Simulation summary

1. gaseous GaH2I, name: dihydridoiodogallium: B2GP-PLYP-D3(BJ)//ωB97X-D3(BJ) (remark: not checked against measurements; probably a little low, as the bonds to iodine come out too short) vertical EA 0.32 eV, negative-ion vertical detachment energy 1.79 eV